Simulation summary

Compound  Symmetry  System  Functional  Remark  Result
ordered Sc$_{0.25}$In$_{0.25}$Ga$_{0.5}$N  C2/m, No. 12  neutral vacant nitrogen site (Va$_\text{N}$) (next to 3 Ga, 1 In and 2 Sc), 32-atom cell, from the pure elements  PBEsol  -  E$_{f}$ 2.77 eV
Fe-Pd-Cu compound Fe$_{2}$Pd$_{6}$Cu  Fmmm, No. 69  (100) face, 3.9 Å film  HSE06  doubtful: it includes the strain energy of another functional's geometry  surface energy per unit area 1.55 J m-2
Hf$_{2}$Ta$_{2}$WC$_{5}$ (hafnium tantalum tungsten carbide)  R-3m, No. 166  molybdenum incorporated on the tungsten sublattice (Mo$_\text{W}$), 1 in 4  PBEsol  -  substitutional energy -0.20 eV
La3Pt2Ge4  C2/m  -  PBEsol  -  K$_{0}$ 93 GPa
ordered InP$_{0.75}$As$_{0.25}$  I2$_{1}$2$_{1}$2$_{1}$, No. 24  -  PET-OMAD-S+D3(BJ) (machine-learned potential)  -  Voigt–Reuss–Hill shear modulus 29.61 GPa; polycrystalline Young's modulus (Hill) 77.26 GPa; ν$_{H}$ 0.305; empirically estimated Vickers hardness 4.471 GPa
ordered MoS$_{0.5}$Se$_{0.5}$Te  C2/m, No. 12  free-standing 2D crystal, 1 layer  rev-vdW-DF2  -  formation enthalpy -0.43 eV/atom
Ba$_{3}$Ge$_{4}$ (barium germanide)  Immm, No. 71  -  r2SCAN  -  N(E) within ~0.2 eV of E$_{F}$ 0.490 states/eV per atom
Zr$_{6}$ZnSb$_{2}$ (zirconium zinc antimonide)  P-62m, No. 189  (10-10) face, 19.8 Å film  BEEF-vdW  -  electron work function 3.84 eV
ordered Zr$_{0.75}$Ti$_{0.25}$Sb$_{0.5}$As$_{0.5}$  P3m1, No. 156  neutral antisite antimony on the titanium sublattice (Sb$_\text{Ti}$), 32-atom cell, from the pure elements  HSE06  doubtful: it includes the strain energy of another functional's geometry  E$_{f}$ 3.62 eV
Y-Pt-Cu compound Y$_{2}$Pt$_{3}$Cu  P6$_{3}$/mmc, No. 194  (10-10) face, 14.1 Å film  r2SCAN  -  average nearest-neighbor distance ⟨d$_{NN}$⟩ 2.723 Å; height difference between the highest and lowest nuclei in the film 12.76 Å; shortest interatomic distance 2.578 Å
Ti-Co-Pt-Al compound TiCoPtAl  I-4m2, No. 119  -  PBEsol  -  C$_{44}$ 91.52 GPa; ν$_{H}$ 0.330; polycrystalline longitudinal elastic wave velocity v$_{l}$ 5.529 km/s; S-wave velocity of the polycrystalline material 2.787 km/s; Debye temperature from elastic constants 391.8 K
Hf-Mo-Pd compound Hf$_{4}$MoPd  P4/mmm, No. 123  tantalum incorporated on the hafnium sublattice (Ta$_\text{Hf}$) (next to 9 Hf, 1 Mo and 4 Pd), 1 in 16  MACE-MPA-0 (machine-learned potential)  -  substitutional energy 0.58 eV